Computed values

| compound | space group | case | method | remark | principal ¹¹⁹Sn hyperfine coupling constant of smallest magnitude [MHz] | intermediate-magnitude principal value of the ¹¹⁹Sn hyperfine tensor [MHz] | largest-magnitude principal value of the ¹¹⁹Sn hyperfine tensor [MHz] |
|---|---|---|---|---|---|---|---|
| rutile SnO2 | P42/mnm | Mn on Sn's site, charge 0, spin 3/2, about D2h symmetry, nucleus: Sn with 6 O at 2.05 to 2.08 Å, 3.15 Å from the atom with the most spin, mean of 2 alike | HSE06 | the isotropic part lacks core polarization | -94.0 | -94.9 | -104 |